DFT results

When a Ga atom (bonded to 4 N at 1.84 to 1.98 Å; 3.1 Å from the defect's centre; 4.2 Å into the GaN from the interface at the N face (000-1) of GaN) at a Ga vacancy (charge -3; 4.2 Å into the GaN from the interface at the N face (000-1) of GaN) in a stack of Al2O3/GaN(0001) is calculated with PBEsol ΔSCF on HSE06 geometries (remark: atoms' shifts narrowly missed their lab check; one small model of the interface; the glass has partly ordered), the shift in the gallium 2p core-electron binding energy from its mean inside the pristine GaN is -1.34 eV, the ΔE_init(Ga 2p) relative to the mean binding energy inside defect-free GaN is -1.35 eV and the core-hole relaxation part of the Ga 2p chemical shift with respect to the mean line inside the defect-free GaN is 0.01 eV.
When the nearest metal to an H on metal at an O vacancy holding two H (charge 0) in low-density amorphous InGaZnO4 (5.24 g/cm³) is calculated with LAK ΔSCF on r²SCAN geometries (remark: not checked against measurements; a learned potential made the glass; some sites include a lasting rearrangement of the glass), the mean shift in Ga 2p core-electron binding energy (ΔCEBE) across 9 sites where the atom is gallium, measured from that element's average in the defect-free film is 0.16 eV, the lowest Ga 2p chemical shift from the mean gallium binding energy in the defect-free film (9 sites where the atom is gallium) is -0.08 eV, the XPS binding-energy shift of Ga 2p from the gallium average in the defect-free film (highest value among 9 sites where the probed atom is Ga) is 0.35 eV and the 1σ scatter in ΔE_B(Ga 2p) over 9 sites where the atom is Ga is 0.16 eV.
We ran r²SCAN ΔSCF on a Ga atom (neighbours O at 1.79, 1.85, 1.86 and 1.90 Å; nearest metal Ga at 2.77 Å) in amorphous GaZnO_x (Ga/Zn = 1/2) (quenched structure 6, no defects) (remark: not checked against measurements; a learned potential made the glass) and found that its Ga 2p core-level shift (CLS) from the mean Ga binding energy in the pristine film is -0.18 eV.
When a Ga atom (with a share of the trapped electrons; neighbours O at 1.82, 1.88 and 1.94 Å; nearest metal Ga at 2.48 Å; 1.45 Å from the defect) at an O vacancy (charge 0; the missing O was bonded to 3 Ga; nearest metals Ga at 1.5 Å, Ga at 1.5 Å, Ga at 3.4 Å, Ga at 3.7 Å and Ga at 3.7 Å) in amorphous InGaO_x (In/Ga = 1/5) is calculated with HSE06 ΔSCF on r²SCAN geometries (remark: not checked against measurements; a learned potential made the glass; includes a lasting rearrangement of the glass), the Ga 2p core-level shift (CLS) from the mean Ga binding energy in the pristine film is -0.94 eV.